Calculated properties

TiAl$_3$ (I4/mmm), bound Ar–vacancy pair, with the vacancy on the Al site,, lowest in energy of the symmetry-distinct Al sites by r²SCAN+rVV10 on rescaled r²SCAN geometries (remark: not checked against measurements; the lowest interstitial has a host atom off its site, which may take a high barrier to reach; in the undisturbed crystal it would dissolve less, bind to vacancies much more strongly and perhaps move faster) → log₁₀ c$_v$ for 50% Ar trapping at 100 °C (c$_v$ in vacancies per host atom) -64.1, log₁₀ c$_v$ for 50% Ar trapping at 400 °C (c$_v$ in vacancies per host atom) -35.5, log₁₀ c$_v$ for 50% Ar trapping at 800 °C (c$_v$ in vacancies per host atom) -22.2